NbMnFeSn [F-43m] by PET-OMat-S (machine-learned potential) -> bulk modulus B0 198 GPa
Co3Ni [Pm-3m], under 4.5 GPa pressure by PBEsol+DMFT -> long-time d-shell moment in the paramagnet (maximum over sites) 0.898 Bohr magnetons, instantaneous d-shell moment (maximum over sites) 1.641 Bohr magnetons, ratio of the quasiparticle effective mass to the band mass 2.474
In2GaP3 [Cmc21] by HSE06 hybrid DFT -> calculated minimum direct energy gap 1.699 eV
ZrNi4Sn [F-43m] by LDA+SOC -> mean density of states in a window of roughly ±0.2 eV centred on EF 1.012 states/eV per atom
Zr2Si [I4/mcm], under biaxial strain of +0.8% in the (001) plane by r2SCAN meta-GGA -> relative change in the (001) interplanar spacing -0.462 %
BeAg2GeS4 [I-4], shear strain of +1.12% between the [110] and [001] directions by PET-MAD-S 1.6 (machine-learned potential) -> strain energy 0.195 meV per atom, shear stress τ 0.289 GPa
Sc9Ni2Pd [Immm] by HSE06 hybrid DFT -> average volume per atom 20.7 Å³/atom
ZrV2C2 [R-3m], keeping the TaV2C2 lattice by r²SCAN+SOC -> mean density of states in a window of roughly ±0.2 eV centred on EF 0.386 states/eV per atom
SrPt3Al2 [P6/mmm], keeping the LaPt3Al2 lattice by WC -> calculated E_gap 0.00 eV
ZrAgGa [Amm2] by rev-vdW-DF2 -> calculated E_gap 0.00 eV
MgGa2Se2Te2 [C2], under biaxial strain of -1% in the (100) plane by vdW-DF-cx -> calculated E_gap 1.50 eV
ordered Mg0.25Hg0.25Zn0.5S [R3m] by MACE-MPA-0 (machine-learned potential) -> formation enthalpy -0.77 eV/atom
Al6Si5 [R-3c], under biaxial strain of -2.4% in the (0001) plane by HSE06 hybrid DFT -> a 11.01 Å, length of lattice vector c 11.62 Å, density 2.468 g/cm^3, average nearest-neighbor distance 2.433 Å, minimum first-shell coordination distance d_min of Si 2.363 Å, largest Si–ligand distance in the first coordination shell 2.574 Å
GaAlNP [R3m] by r2SCAN meta-GGA -> lowest optical phonon frequency at Γ (imaginary shown as negative) 75.00 1/cm
Nb2Fe [P-3m1], keeping the Nb2Ru lattice by MS2 -> calculated E_gap 0.00 eV
ZnGePAs [Cc] by WC -> formation enthalpy -0.17 eV/atom
SnVAsO6 [P312] by r²SCAN+SOC (remark: not the ground state) -> magnetization M 0.22 μB per atom
YPd2Ge2 [I4/mmm], ε_[100] = +1%, uniaxial by vdW-DF-C09 -> lowest optical phonon frequency at Γ (imaginary shown as negative) 50.40 1/cm
PtPd2 [P-3m1], ε_biax = +3% in the (0001) plane, all other strains zero by HSE12s -> lowest optical phonon frequency at Γ (imaginary shown as negative) 71.06 1/cm
Mo2TiC3 [I4/mmm] by PET-OMAD-S (machine-learned potential) -> average volume per atom 10.0 Å³/atom
MnCo3 [R-3m], keeping the RuCo3 lattice by PBEsol+DMFT -> long-time d-shell moment in the paramagnet (maximum over sites) 3.060 Bohr magnetons, instantaneous d-shell moment (maximum over sites) 3.366 Bohr magnetons
LiGeN [P6_3mc] by DFT (PBEsol) -> lowest optical phonon frequency at Γ (imaginary shown as negative) 43.85 1/cm
Cu2In2SeSTe2 [C2] by HSE06 hybrid DFT -> calculated E_gap 0.89 eV
KMgAgTe2 [I-4m2] by r2SCAN meta-GGA -> harmonic average of the effective mass of holes over crystal directions 0.760 m_0
TaRu3Si2 [P4/mmm] by HSE06 hybrid DFT -> mean density of states in a window of roughly ±0.2 eV centred on EF 0.407 states/eV per atom
ordered Ba0.75Sr0.25GaSi [P-6m2], ε_[0001] = -1.5%, uniaxial by MS-PBEl -> mean density of states in a window of roughly ±0.4 eV centred on EF 0.430 states/eV per atom, strain energy 1.590 meV per atom, applied uniaxial stress (σ > 0 for tension) -1.205 GPa
TiPtZnIn [F-43m] by BEEF-vdW (remark: doubtful: the average over energy may be far from the value at the Fermi level itself, and can even change the other way) -> mean density of states in a window of roughly ±0.2 eV centred on EF 0.611 states/eV per atom
ordered AlP0.5Sb0.5 [P3m1], under 1 GPa pressure by HSE06 hybrid DFT -> calculated minimum direct energy gap 0.969 eV
PdNO2F6 [Cmmm], under 1.5 GPa pressure by PBEsol+DMFT -> long-time d-shell moment in the paramagnet (maximum over sites) 0.726 Bohr magnetons, instantaneous d-shell moment (maximum over sites) 1.380 Bohr magnetons
CaFeCoSi2 [I-4m2] by BEEF-vdW -> average volume per atom 15.2 Å³/atom
Ce3CrN [Pm-3m] by r2SCAN meta-GGA (remark: doubtful) -> lowest optical phonon frequency at Γ (imaginary shown as negative) 56.13 1/cm
FrAtBrCl [R3m] by r2SCAN meta-GGA -> maximum zone-centre phonon frequency ω_max of the modelled cell 232.6 1/cm